{"formula": "gaseous BMe2(tBu)", "case": "name: (tert-butyl)dimethylborane", "xc": "ωB97M-V//ωB97X-D3(BJ)", "change in the cation's energy on relaxing from the neutral's geometry [eV]": -0.94}
{"formula": "CoSi", "sg": "P2₁3", "case": "B20 structure, in tension along [110], other stresses relaxed", "xc": "RPBE", "remark": "the same calculation in r2SCAN missed its lab check", "ideal tensile strength (first peak of the true stress) [GPa]": 22.8}
{"formula": "reactant complex of the gas-phase ligand exchange Mo(N(CH3)2)4 + SiH2I2 → Mo(N(CH3)2)3I + SiH2IN(CH3)2", "case": "singlet", "xc": "ωB97X-V", "Si-N distance (bond that the reaction forms) [Å]": 1.83, "Si-N Mayer bond order (bond that the reaction forms)": 0.83}
{"formula": "aqueous cleavage of the Si-O bond of SiF3-OAl(OH)3⁻ (a cluster model of a silicate of Al) by water", "case": "3 further explicit waters, in pure water, associative path", "xc": "ωB97M-V/C-PCM//B3LYP-D4", "remark": "this method missed its lab check; in ωB97M-V/SMD it lies below a neighboring minimum, so is no barrier from that side; includes the metal's uptake of water; the metal may hold too few waters; forms with a further bridge, which can be much lower, were left out", "Gibbs energy of the fifth transition state relative to the separated reactants (H transfer, 25 °C) [kJ/mol]": 26.6}
{"formula": "amorphous In-Ga-Zn oxide (In:Ga:Zn = 1:3:2)", "case": "O atom (neighbours Ga at 1.88 Å (which has 4 O), Zn at 1.99 Å (4 O), Zn at 2.08 Å (5 O), Zn at 2.20 Å (4 O); 2.79 Å from the defect) at an O vacancy (charge 0; the missing O was bonded to 2 In and 2 Zn; nearest metals Zn at 1.4 Å, In at 1.8 Å, Zn at 2.3 Å, In at 3.1 Å and Zn at 3.2 Å)", "xc": "LAK ΔSCF on r2SCAN geometries", "remark": "not checked against measurements; a learned potential made the glass", "core-level O 1s binding-energy shift (relative to its element's mean in the defect-free film) [eV]": 0.11}
{"formula": "orthorhombic Hf0.5Zr0.5O2 between W(001) electrodes with 6.0 more O per nm²", "case": "Hf atom (bonded to 6 O at 2.01 to 2.23 Å; 2.1 Å from the defect's centre; 3.1 Å into the orthorhombic Hf0.5Zr0.5O2 from the electrode's outer plane that the polarization points away from) at an O vacancy (1.4 Å outside the electrode's outer plane that the polarization points away from) in a stack", "xc": "PBEsol ΔSCF on r2SCAN geometries", "remark": "atoms' shifts narrowly missed their lab check; one small model of the interface; the stack has a lower, rebuilt form; atoms move off their sites; the defect has rebonded away from its first site; the oxide's binding energies are probably too high", "difference of the Hf 4f binding energy from that of gaseous HfF4 (the solid's counted from the Fermi level, and the gas's from the vacuum level) [eV]": -8.78}
{"formula": "F out-diffusion at Si-terminated TaSi₂(101̄2)", "case": "the most weakly bound atom of an adsorbed layer of 4.9 F atoms/nm² (5 per cell), with the others left on the surface, from its most stable site up to 2.15 Å deep to that on the surface", "xc": "r2SCAN+rVV10 on rescaled rev-vdW-DF2 geometries", "remark": "not checked against measurements; a host atom moved far off its site", "overall barrier (without zero-point energy) [eV]": 0.34}
{"formula": "wurtzite ZnO", "sg": "P63mc", "case": "Co on Zn's site, charge +1, 4 unpaired electrons", "xc": "r²SCAN", "distance from Co to O (the 3 nearest O) [Å]": 1.88, "stretching force constant between Co and O (the 3 nearest O) [eV/Å²]": 8.7, "distance from Co to O (the 4th nearest O) [Å]": 1.90, "stretching force constant between Co and O (the 4th nearest O) [eV/Å²]": 8.6}
{"formula": "orthorhombic YF3", "sg": "Pnma", "case": "interstitial Ar", "xc": "HSE", "remark": "the guest may have taken a host atom's site; this charge state isn't settled", "distance from the Ar atom to its nearest neighbour, F (charge +1) [Å]": 2.58}
{"formula": "electron-impact dissociative ionization of gaseous Pd(NH₂)(hfac) to neutral Pd(NH₂) and a rearranged hfac⁺ cation, with 2 electrons leaving", "case": "hfac: hexafluoroacetylacetonato", "xc": "r2SCAN-D4//ωB97X-D3(BJ)", "remark": "not checked against measurements", "thermochemical threshold energy at 0 K [eV]": 13.55}
{"formula": "w-Zn₀.₆₇Mg₀.₃₃O with 4.17% In and 2.08% compensating vacancies on the cation sublattice", "case": "stress-free, one quasi-random Zn29Mg16In2O48 cell, single domain", "xc": "LDA", "remark": "the same calculation in r2SCAN+rVV10 missed its lab check", "piezoelectric constant d31 [pm/V]": -9.1, "piezoelectric constant d15 [pm/V]": -10.9}
{"formula": "wurtzite AlN", "sg": "P63mc", "case": "Zn on Al's site, charge +1, spin 1, about Cs symmetry, nucleus: N with 3 Al at 1.86 to 1.91 Å and 1 Zn at 1.92 Å, 3.27 Å from the atom with the most spin, mean of 2 alike", "xc": "HSE", "net p spin on the atom (in its PAW sphere) [electrons]": 0.126}
{"formula": "RhSi", "sg": "Pnma", "case": "dissolved Cd, rich limits set by the pure elements or spontaneous vacancies, ignoring other compounds", "xc": "optB86b-vdW on r2SCAN geometries", "remark": "the same calculation in r2SCAN missed its lab check", "equilibrium activation energy of diffusion by Si vacancies, from its most stable site (Rh-rich) [eV]": 2.18, "equilibrium activation energy of diffusion by Si vacancies, from its most stable site (Si-rich) [eV]": 5.21}
{"formula": "hexagonal GeO₂", "case": "Hf-on-Ge substitution, charge +1, spin 1/2, about C1 symmetry, nucleus: Hf with 4 O at 1.90 to 2.11 Å, part of the defect, 2.11 Å from the atom with the most spin", "xc": "DD-PBE0 on HSE06 geometries", "remark": "the isotropic part lacks core polarization", "isotropic ¹⁷⁷Hf hyperfine coupling a [MHz]": -30.7, "axial ¹⁷⁷Hf hyperfine coupling b (A∥ = a + 2b) [MHz]": -1.32}
{"formula": "reaction Ru(Me-amd)2(CO)2* → Ru(Me-amd)(CO)2* + Me-amd* on Ru(0001) precovered with 5.0 O per nm²", "case": "1.59 nm² cell, Me-amd: N,N'-dimethylacetamidinate", "xc": "rev-vdW-DF2", "Ru-N distance in the transition state (breaking bond) [Å]": 3.06, "magnitude of the transition state's imaginary frequency (rigid slab) [cm-1]": 44, "net Bader charge on the adsorbate in the transition state [e]": -0.74, "zero-point correction to the forward barrier [eV]": -0.04}
{"formula": "amorphous In-Ga mixed oxide with a molar In-to-Ga ratio of 1:2", "case": "O atom (neighbours Ga at 1.85 Å (which has 4 O), Ga at 1.92 Å (4 O), In at 2.11 Å (5 O); 2.26 Å from the defect) at an O vacancy (charge +2; the missing O was bonded to 1 In and 2 Ga; nearest metals Ga at 2.0 Å, Ga at 2.3 Å, In at 2.5 Å, Ga at 2.9 Å and Ga at 3.1 Å)", "xc": "r²SCAN", "remark": "such values missed their lab check; a learned potential made the glass", "quadrupole coupling C_Q of ¹⁷O [MHz]": 5.31, "field-gradient asymmetry η": 0.54}
{"formula": "amorphous Ga-Zn oxide (Ga:Zn = 5:1)", "case": "O atom (bonded to 2 Ga and 1 Zn; 3.07 Å from the defect) at an O vacancy (charge 0; the missing O was bonded to 3 Ga; nearest metals Ga at 1.5 Å, Ga at 1.8 Å, Ga at 2.4 Å, Zn at 3.2 Å and Ga at 3.5 Å)", "xc": "r²SCAN", "remark": "not checked against measurements; a learned potential made the glass; with the core hole its sign may differ", "initial-state O 1s binding-energy shift (relative to its element's mean in the defect-free film) [eV]": -0.24, "initial-state O 1s binding-energy shift (relative to the same atom without the defect) [eV]": -0.21}
{"formula": "InAl3As4", "sg": "P-43m", "case": "interstitial K, an ordered alloy", "xc": "r²SCAN", "remark": "this charge state isn't settled", "Bader charge of the K atom (defect charge -1) [e]": 0.64}
{"formula": "rearranged form of bare β-Ga2O3(010), then modified (O replaced by 2 Cl: 0.7 per nm²)", "case": "recoil ejection of Cl from the surface, kick along the outward normal to the Cl atom, which has 2 Cl-Ga bonds to the surface and is outermost, 1.37 nm² cell at 0 K", "xc": "r2SCAN molecular dynamics", "remark": "not checked against measurements; from the kinematics of one elastic head-on hit from behind, so not a sputtering threshold", "minimum He ion energy to give the threshold recoil [eV]": 15.6, "minimum Ne ion energy to give the threshold recoil [eV]": 6.17, "minimum Ar ion energy to give the threshold recoil [eV]": 5.72, "minimum Kr ion energy to give the threshold recoil [eV]": 6.83, "minimum Xe ion energy to give the threshold recoil [eV]": 8.52, "minimum electron energy to give the threshold recoil [keV]": 85.1}
{"formula": "(111) face of bare iridium", "case": "ordered monolayer of the thiol C11H22S (R-SH → RS* + ½ H2, R = undec-10-enyl), 4.49 molecules per nm², 2 per cell", "xc": "BEEF-vdW on rev-vdW-DF2 geometries", "remark": "not checked against measurements", "work function of the uncoated surface [eV]": 5.72}
{"formula": "the gas-phase abstraction Zn(C2H5)2 + CH3 → Zn(C2H4)(C2H5) + CH4", "xc": "transition-state theory with Eckart tunneling on r2SCAN-D4//ωB97X-D3(BJ)", "log10 of the rate constant in cm³ molecule⁻¹ s⁻¹ (100 °C, high-pressure limit)": -15.7, "log10 of the rate constant in cm³ molecule⁻¹ s⁻¹ (200 °C, high-pressure limit)": -15.2, "log10 of the rate constant in cm³ molecule⁻¹ s⁻¹ (300 °C, high-pressure limit)": -14.8, "log10 of the rate constant in cm³ molecule⁻¹ s⁻¹ (400 °C, high-pressure limit)": -14.5}
{"formula": "a-InGaZnO (In:Ga:Zn = 3:2:1)", "case": "Ga atom (bonded to 4 O; 2.77 Å from the defect) at an O vacancy holding two H (charge +2; as one H on metal and a hydroxyl; the missing O was bonded to 2 In and 1 Ga; nearest metals In at 2.0 Å, In at 2.1 Å, Ga at 2.8 Å, Ga at 3.0 Å and Ga at 3.4 Å)", "xc": "r²SCAN", "remark": "such values missed their lab check; a learned potential made the glass", "quadrupole coupling C_Q of ⁷¹Ga [MHz]": 22.6, "field-gradient asymmetry η": 0.20}
{"formula": "substrate-free ZrO₂ film with a thickness of 6 cation layers, cut parallel to the (001) plane of the polar Pca21 crystal", "case": "polar axis c, with 1 HCl taken up on each face per 27 Å² cell, faces named by its polarization as cut", "xc": "LDA on r2SCAN+rVV10 geometries", "remark": "not checked against measurements; the film left that phase as it relaxed, and what it became depends on the search", "excess energy per surface area (mean of both faces, relative to the crystal and free HCl at 0 K) [J/m²]": 0.266, "energy relative to the bulk monoclinic (P21/c) phase and free HCl at 0 K [meV per cation]": 114.0}
{"formula": "amorphous In-Zn oxide (In:Zn = 5:1)", "case": "Zn atom (bonded to 4 O; 3.70 Å from the defect) at an O vacancy holding one H (charge +1; as H on metal; the missing O was bonded to 4 In; nearest metals In at 2.0 Å, In at 2.4 Å, In at 2.4 Å, In at 2.9 Å and In at 3.4 Å)", "xc": "HSE06 on r2SCAN geometries", "remark": "such values missed their lab check; a learned potential made the glass", "quadrupole coupling C_Q of ⁶⁷Zn [MHz]": 26.1}